DFT results

With HSE06+D3(BJ), we obtain for a vacant O site near the amorphous HfO2/monolayer WS2 interface (a-HfO2 side, 4.3 Å from interface 2, site with 4 Hf nearest neighbors) (remark: one site in one model; this method missed its lab check) a one third of the trace of the 177Hf hyperfine tensor A, atom with the most spin, charge state +1 of 117.4 MHz.
Calculations on an O vacancy close to the o-HfO2(100)/a-Al2O3 heterointerface (2.8 Å into orthorhombic HfO2 from interface 2, site bonded to 4 Hf) with HSE06 (remark: one site in one model; this method missed its lab check) yield a one third of the trace of the 177Hf hyperfine tensor A, atom with the most spin, charge state +1 of 58.6 MHz.
Calculations on interstitial Si near the interface of HfO2/SiO2 on Si(001) (2.5 Å into the amorphous HfO2 from interface 2, the first interface of SiO2 with HfO2, bonded to 1 Hf + 3 O at charge +2, bonded to 1 Hf + 3 O at charge 0) with HSE06 (remark: one site in one model; this method missed its lab check) yield a one third of the trace of the 177Hf hyperfine tensor A, atom with the most spin, charge state +1 of 305.4 MHz.